Relaxed structures from a DFT study of the reaction Al-N-H* + SiH2I2 → Al-N-SiH2I* + HI (next cycle's ligand exchange; following N-H* + AlMe3 → N-AlMe2* + CH4 and then N-AlMe2* + NH3 → N-AlMe(NH2)* + CH4 and then N-AlMe(NH2)* + NH3 → N-Al(NH2)2* + CH4; the grafted Al is bonded to one N and two NH2 of the surface) on β-Si3N4(0001) with 6.0 NH2 and 6.0 NH per nm²

They can include metastable forms, forms that only their symmetry keeps from distorting, and reference structures, such as a clean host or a free molecule. Many lattices were held, and may come from another functional. Learned potentials proposed many of the starting structures, and made any amorphous part.

A slab (1 Al, 49 H, 1 I, 71 N and 46 Si atoms), relaxed in r2SCAN+rVV10 with the first 60 atoms held:
168
Lattice="13.1581 0 0 -6.5791 11.3953 0 0 0 25" pbc="T T F"
H 10.907 0.976 6
H 6.859 1.361 6
H 1.971 1.461 6
H 4.328 4.775 6
H 0.28 5.159 6
H 8.55 5.26 6
H -2.251 8.573 6
H 6.859 8.958 6
H 1.971 9.058 6
H 4.546 1.866 6.36
H -0.657 2.727 6.36
H 9.268 3.005 6.359
H -2.033 5.664 6.36
H 5.922 6.525 6.36
H 2.69 6.803 6.359
H 4.546 9.463 6.36
H -0.657 10.323 6.36
H -3.89 10.602 6.359
N 8.772 0 7.197
Si 10.487 0.212 7.197
Si 7.731 1.378 7.197
Si 1.52 2.207 7.197
N -0.203 2.392 7.197
N 4.609 2.426 7.197
N 8.752 2.779 7.197
N 2.193 3.798 7.197
Si 3.908 4.011 7.197
Si 1.152 5.177 7.197
Si 8.099 6.006 7.197
N -1.97 6.225 7.197
N 6.376 6.19 7.197
N 2.173 6.577 7.197
N -4.386 7.597 7.197
Si -2.672 7.809 7.197
Si 7.731 8.975 7.197
Si 1.52 9.804 7.197
N -0.203 9.989 7.197
N 4.609 10.023 7.197
N -4.406 10.375 7.197
N 4.386 0 8.649
N 10.985 1.02 8.649
N 1.97 1.372 8.649
N 6.782 1.406 8.649
Si 5.059 1.591 8.649
Si -1.152 2.42 8.649
Si 9.251 3.586 8.649
N -2.193 3.798 8.649
N 4.406 4.818 8.649
N 0.203 5.205 8.649
N 8.549 5.171 8.649
Si -1.52 5.39 8.649
Si 5.427 6.218 8.649
Si 2.672 7.384 8.649
N 4.386 7.597 8.649
N -2.173 8.617 8.649
N 1.97 8.969 8.649
N 6.782 9.003 8.649
Si 5.059 9.188 8.649
Si -1.152 10.017 8.649
Si -3.908 11.183 8.649
N 8.772 0 10.121
Si 10.493 0.202 10.094
Si 7.743 1.392 10.097
Si 1.506 2.205 10.101
N -0.216 2.4 10.091
N 4.613 2.407 10.091
N 8.753 2.802 10.096
N 2.191 3.797 10.132
Si 3.913 3.997 10.104
Si 1.155 5.187 10.103
Si 8.083 6.009 10.106
N -1.964 6.213 10.095
N 6.358 6.191 10.099
N 2.183 6.586 10.092
N -4.388 7.601 10.135
Si -2.665 7.799 10.105
Si 7.732 8.987 10.102
Si 1.511 9.805 10.095
N -0.215 9.971 10.1
N 4.614 10.012 10.098
N -4.395 10.383 10.092
N 10.977 1.027 11.526
N 1.957 1.361 11.548
N 6.797 1.407 11.545
Si 5.081 1.557 11.535
Si -1.17 2.419 11.545
Si 2.682 7.394 11.546
N 1.978 8.972 11.543
Si -3.895 11.189 11.549
Si 9.234 3.616 11.56
N 10.958 3.809 11.647
N 4.407 4.795 11.566
N 0.212 5.234 11.56
N 8.52 5.192 11.569
Si -1.512 5.394 11.562
Si 5.413 6.208 11.562
N 4.39 7.605 11.644
N -2.167 8.586 11.571
N 6.784 9.022 11.556
Si 5.056 9.219 11.59
Si -1.136 9.973 11.577
N -2.172 11.362 11.646
N -0.157 2.421 12.923
N 4.552 2.401 12.905
N 8.726 2.755 12.941
N -2.04 6.247 12.949
N 2.2 6.517 12.941
N -4.389 10.323 12.937
Si 10.502 0.24 12.993
Si 7.721 1.377 13.008
Si 1.535 2.199 13.006
Si 3.9 3.967 13.005
Si 1.153 5.156 13.014
Si 8.077 6.008 13.042
N 6.389 6.212 12.959
Si -2.706 7.817 13.033
Si 7.72 8.978 12.997
Si 1.607 9.83 12.99
N -0.106 9.97 12.966
N 4.577 10.069 12.981
N 8.788 0.029 13.154
N 2.189 3.787 13.154
N 8.736 7.604 13.199
H 4.149 1.774 13.601
H 9.508 2.668 13.596
H -0.474 3.125 13.593
H -2.468 5.607 13.622
H 2.997 6.414 13.569
H -3.614 10.233 13.599
H -0.438 10.675 13.63
H 5.891 6.67 13.741
N 10.865 1.253 14.349
N 6.721 1.269 14.414
N 2.109 1.388 14.418
N 0.149 5.086 14.417
N -2.276 8.737 14.428
N 2.309 9.007 14.404
H 1.897 0.411 14.547
H 11.818 1.528 14.531
N 4.34 4.703 14.493
N 8.648 5.193 14.45
H -0.538 5.818 14.534
H 2.001 8.037 14.467
N 6.711 9.191 14.453
H 6.043 2.005 14.561
H 8.37 4.23 14.58
H -1.298 8.942 14.575
Al 4.531 9.148 14.604
H 5.316 4.903 14.663
H 6.796 10.176 14.704
H 10.344 1.044 15.188
N 4.674 7.445 15.194
H 7.105 8.681 15.245
H 7.22 1.055 15.268
H 2.035 1.912 15.28
H 3.92 4.249 15.295
H 0.642 4.902 15.281
H 8.583 5.723 15.311
H 3.985 6.714 15.263
H -2.732 8.455 15.286
H 2.037 9.487 15.261
H 5.436 7.193 15.813
H 4.877 11.143 16.107
N 4.507 10.201 16.159
Si 4.665 9.516 17.686
H 3.712 8.423 17.954
I 6.919 8.412 18.137
H 4.627 10.528 18.769
